Simulation summary

crystal & space group & system & method & theoretical band gap [eV] \\
\hline
orthorhombic plutonium diantimonide (PuSb2) & Cmce & (1 1 0) slab, d_slab = 4.3 Å & PBEsol & 0.00 \\
monoclinic InAl2Sb3 & Cc & (0 1 0) slab, d_slab = 20.0 Å & HSE06 & 1.26 \\
orthorhombic Mg5Rh6Sn & Cmmm & - & HSE06 & 0.00 \\
monoclinic SrLaCuTe3 & P2_1/m & (0 1 0) slab, d_slab = 8.7 Å & HSE06 & 2.07 \\
triclinic BaCdS2O8 & P-1 & - & DD-RSH-CAM & 9.00 \\
Zn3Se2Te & Cc & (010) surface, 6.1 Å film & HSE12 & 3.18 \\
monoclinic Fe3Pt2Ni & C2/m & (1 0 0) slab, d_slab = 19.2 Å & HSE06 & 0.00 \\
monoclinic MnFe5Ni6 & C2/m & (1 0 0) slab, d_slab = 18.2 Å & PBEsol & 0.00 \\
monoclinic Zr2Ti2C3 & C2/m & (0 0 1) slab, d_slab = 15.8 Å & HSEsol & 0.00 \\
In2Al4Te5Se & Cm & - & HSE06+D3 & 2.12 \\
BaPdLiZn & R3m & - & LDA & 0.00 \\
triclinic Sr4Ca6PdIr3 & P1 & - & PBEsol & 0.00 \\